HSE06 run on Ga₄InCuSe₈ [No. 111], (101) surface plane, Se termination above Se and Ga, from the bulk band edges finished: electron affinity = 4.6 eV
r2SCAN run on Sn₂Be₂AsP₃ [No. 5], (001) surface plane, a half-occupied layer of As termination above Sn, from the bulk band edges finished: electron affinity = 3.8 eV
r2SCAN run on BaAl(BO₃)F₂ (BABF) [No. 190], (0001) surface plane, F termination above Ba, from the bulk band edges finished: electron affinity = -0.8 eV
r2SCAN+rVV10 run on YPSe3S [P-1], (010) surface, ending in Se over Se and PSe, from the bulk band edges finished: electron affinity = 4.6 eV
r2SCAN+U run on Co₂(OH)₃Cl (cobalt hydroxychloride) [No. 12], (100) surface plane, O₂H₂ termination above 2 Co, from the bulk band edges finished: electron affinity = 2.6 eV
HSE06 run on IrAgF₆ [No. 148], (01-12) surface plane, F termination above 2 F, from the bulk band edges finished: electron affinity = 7.1 eV
r2SCAN run on PdBi₂Li₈O₁₀ [No. 12], (20-5) surface plane, PdBi2Li8O10 termination above PdBi2Li8O10, from the bulk band edges finished: electron affinity = 4.0 eV
HSE06 run on BiLuO₃ [No. 62], (100) surface plane, 2 O termination above BiO, 2 Lu, BiO, 2 O, 2 O and BiO, from the bulk band edges finished: electron affinity = 2.5 eV
r2SCAN run on ordered Ba₀.₅Ca₀.₅O₂ [No. 2], (001) surface plane, a half-occupied layer of O termination above CaO₂, from the bulk band edges finished: electron affinity = 1.4 eV
HSE06 run on scottyite (Cu₂BaSi₂O₇), (011) surface plane, O termination above O and Si, from the bulk band edges finished: electron affinity = 3.3 eV
HSE06 run on MoCa₆O₈ [No. 139], (110) surface plane, O termination above Ca₄O₂, from the bulk band edges finished: electron affinity = 1.1 eV
r2SCAN run on Ga₂AuCuO₄ [No. 187], (11-20) surface plane, Ga2AuCuO4 termination above Ga2AuCuO4, from the bulk band edges finished: electron affinity = 4.1 eV
HSE06 run on PbCl2-type barium bromide chloride [No. 62], (101) surface plane, Br termination above Ba, from the bulk band edges finished: electron affinity = 1.7 eV
HSE06 run on Rb₂C₂O₄ (rubidium oxalate) [No. 55], (021) surface plane, O termination above Rb, from the bulk band edges finished: electron affinity = 1.6 eV
r2SCAN+rVV10 run on HgCdTe2 [Cm], (30-1) surface, ending in HgCdTe2 over HgCdTe2, from the bulk band edges finished: electron affinity = 4.9 eV
r2SCAN run on W₂CuBiO₈ [No. 2], (001) surface plane, a half-occupied layer of Bi termination above O, from the bulk band edges finished: electron affinity = 3.2 eV
HSE06 run on WMoS4 [P-3m1], (0001) surface, ending in S over W, S, S and Mo, from the bulk band edges finished: electron affinity = 4.2 eV
HSE06 run on Al₇CoBi₄O₁₈ [No. 3], (100) surface plane, Bi termination above AlO₂, from the bulk band edges finished: electron affinity = 1.9 eV
r2SCAN run on Mg₅CuO₆ [No. 12], (021) surface plane, a half-occupied layer of O termination above a half-occupied layer of Cu, a half-occupied layer of O and Mg, from the bulk band edges finished: electron affinity = 3.9 eV
r2SCAN run on Zn2SiO4-III [Pnma], (011) surface, ending in O over Zn, O and ZnO, from the bulk band edges finished: electron affinity = 4.1 eV
HSE06 run on ScAs3S6 [P21/m], (001) surface, ending in S (out of AsS2) over AsS (out of AsS2) and As, from the bulk band edges finished: electron affinity = 4.6 eV
HSE06 run on Ca3MgTe4 [Cmmm], (010) surface, ending in CaMgTe2 over Ca2Te2, from the bulk band edges finished: electron affinity = 3.0 eV
HSE06 run on AuV2S4 [Imm2], (031) surface, ending in S over Au, S and V, from the bulk band edges finished: electron affinity = 5.1 eV
HSE06 run on Ba3Y(BO3)3 [R-3], (10-11) surface, ending in half a plane of YO2 over 2 O, from the bulk band edges finished: electron affinity = 0.4 eV
r2SCAN+U run on MnCaF₅ [No. 15], (10-2) surface plane, F termination above CaMnF₃, from the bulk band edges finished: electron affinity = 4.7 eV
HSE06 run on Li₂KBO₃ [No. 62], (100) surface plane, K termination above O, from the bulk band edges finished: electron affinity = -0.4 eV
HSE06 run on ZrBa₄O₆ [No. 167], (11-20) surface plane, 2 Ba termination above 2 O, from the bulk band edges finished: electron affinity = -0.3 eV
HSE06 run on Y3BiO7 [P-1], (010) surface, ending in O over O and 2 O, from the bulk band edges finished: electron affinity = 3.9 eV
r2SCAN run on CaSb₁₀O₁₀S₆ [No. 15], (001) surface plane, O termination above S, from the bulk band edges finished: electron affinity = 3.9 eV
r2SCAN run on monoclinic aluminum niobate [No. 12], (111) surface plane, O termination above NbO and Al, from the bulk band edges finished: electron affinity = 4.1 eV
HSE06 run on CuGaTeSe [I212121], (101) surface, ending in Te over Ga, from the bulk band edges finished: electron affinity = 4.0 eV
r2SCAN+U run on SrFePO₄F₂ [No. 14], (010) surface plane, O termination above Sr, from the bulk band edges finished: electron affinity = 3.7 eV